Q: What does r²SCAN give for an In atom (bonded to 5 O; 3.97 Å from the defect) at an O vacancy (charge 0; the missing O was bonded to 1 In, 1 Ga and 2 Zn; nearest metals Zn at 1.4 Å, Zn at 1.7 Å, In at 2.3 Å, Ga at 2.7 Å and Ga at 3.1 Å) in amorphous InGaZnO4 (cooled at 3 K/ps) (remark: such values missed their lab check, which had only other elements; a learned potential made the glass; includes a lasting rearrangement of the glass)?
A: The ¹¹⁵In NQCC (C_Q) is -103 MHz and the electric field gradient asymmetry parameter is 0.52.

Task: estimate the LAK on r2SCAN geometries result for an In atom (neighbours O at 2.07, 2.07, 2.12, 2.16 and 2.23 Å; nearest metal In at 3.07 Å; 2.5 Å from the defect) at an O vacancy (charge +2; the missing O was bonded to 2 In, 1 Ga and 1 Zn; nearest metals Zn at 2.1 Å, In at 2.5 Å, In at 2.5 Å, Ga at 2.7 Å and In at 3.5 Å) in amorphous In-Ga-Zn-O (In:Ga:Zn = 3:1:1) (remark: such values missed their lab check, which had only other elements; a learned potential made the glass; includes a lasting rearrangement of the glass).
Answer: ¹¹⁵In NQCC (C_Q) 242 MHz and electric field gradient asymmetry parameter 0.20

Q: What does r²SCAN give for an In atom (bonded to 6 O; 2.61 Å from the defect) at interstitial H (charge -1; as a hydroxyl; nearest metals In at 2.6 Å, In at 2.6 Å, In at 2.7 Å, Ga at 2.8 Å and Ga at 2.9 Å) in amorphous In-Ga oxide (In:Ga = 3:1) (remark: such values missed their lab check, which had only other elements; a learned potential made the glass; it may ionize in a larger cell; metals trap two of the electrons, and in HSE06 such forms are almost never as stable as charge +1)?
A: The ¹¹⁵In NQCC (C_Q) is 59 MHz and the electric field gradient asymmetry parameter is 0.33.

Q: What does HSE06 on r2SCAN geometries give for an In atom (neighbours O at 2.07, 2.11, 2.11, 2.22 and 2.22 Å; nearest metal Ga at 3.27 Å; 2.59 Å from the defect) at interstitial H (charge +1; as a hydroxyl; nearest metals In at 2.6 Å, In at 2.8 Å, In at 2.9 Å, In at 3.0 Å and Ga at 3.1 Å) in amorphous In-Ga-Zn-O (In:Ga:Zn = 2:2:1) (remark: such values missed their lab check, which had only other elements; a learned potential made the glass; the sign means little, as η is near 1)?
A: The ¹¹⁵In NQCC (C_Q) is 195 MHz and the electric field gradient asymmetry parameter is 1.

Task: estimate the r²SCAN result for an In atom (bonded to 6 O at 2.10 to 2.37 Å) in amorphous In-Ga-Zn-O (In:Ga:Zn = 2:1:1) (quenched structure 5, no defects) (remark: such values missed their lab check, which had only other elements; a learned potential made the glass).
Answer: ¹¹⁵In NQCC (C_Q) -225 MHz and electric field gradient asymmetry parameter 0.63

Task: estimate the HSE06 on r2SCAN geometries result for an In atom (bonded to 5 O; 2.72 Å from the defect) at an O vacancy (charge +2; the missing O was bonded to 2 In and 2 Zn; nearest metals Zn at 2.0 Å, Zn at 2.4 Å, In at 2.4 Å, In at 2.7 Å and Zn at 3.0 Å) in amorphous In-Ga-Zn-O (In:Ga:Zn = 5:1:6) (remark: such values missed their lab check, which had only other elements; a learned potential made the glass).
Answer: ¹¹⁵In NQCC (C_Q) 348 MHz

Q: What does r²SCAN give for an In atom (bonded to 6 O; 3.34 Å from the defect) at interstitial H (charge -1; as H on metal; nearest metals Zn at 1.7 Å, Zn at 1.8 Å, Zn at 1.9 Å, In at 3.3 Å and In at 3.3 Å) in amorphous In-Ga-Zn-O (In:Ga:Zn = 5:1:3) (remark: such values missed their lab check, which had only other elements; a learned potential made the glass; usually not the lowest form at this charge)?
A: The ¹¹⁵In NQCC (C_Q) is 132 MHz and the electric field gradient asymmetry parameter is 0.61.

Q: What does LAK on r2SCAN geometries give for an In atom (bonded to 5 O and 1 H; to 5 O without the defect; 1.96 Å from the defect) at interstitial H (charge -1; as H on metal; nearest metals In at 1.9 Å, In at 2.0 Å, Zn at 3.1 Å, Zn at 3.3 Å and Zn at 3.5 Å) in amorphous In-Ga-Zn oxide (In:Ga:Zn = 2:1:2) (remark: such values missed their lab check, which had only other elements; a learned potential made the glass; usually not the lowest form at this charge; includes a lasting rearrangement of the glass)?
A: The ¹¹⁵In NQCC (C_Q) is 185 MHz.

Q: What does HSE06 on r2SCAN geometries give for an In atom (bonded to 6 O; 4.00 Å from the defect) at an O vacancy holding one H (charge +1; as H on metal; the missing O was bonded to 1 In and 2 Ga; nearest metals Ga at 1.8 Å, In at 2.3 Å, Ga at 2.7 Å, In at 3.6 Å and In at 3.6 Å) in amorphous In-Ga-Zn-O (In:Ga:Zn = 4:1:1) (remark: such values missed their lab check, which had only other elements; a learned potential made the glass)?
A: The ¹¹⁵In NQCC (C_Q) is 179 MHz.

Q: What does r2SCAN with semicore states give for an In atom (bonded to 5 O at 2.05 to 2.20 Å) in amorphous In-Ga-Zn-O (In:Ga:Zn = 10:1:1) (quenched structure 2, no defects) (remark: such values missed their lab check, which had only other elements; a learned potential made the glass; the sign means little, as η is near 1)?
A: The ¹¹⁵In NQCC (C_Q) is 239 MHz.

Q: What does r2SCAN with semicore states give for an In atom (bonded to 5 O at 2.08 to 2.23 Å) (the lower in coupling of 2 such) in am-In2O3 (quenched structure 4, no defects) (remark: such values missed their lab check, which had only other elements; a learned potential made the glass; the sign means little, as η is near 1)?
A: The ¹¹⁵In NQCC (C_Q) is -113 MHz.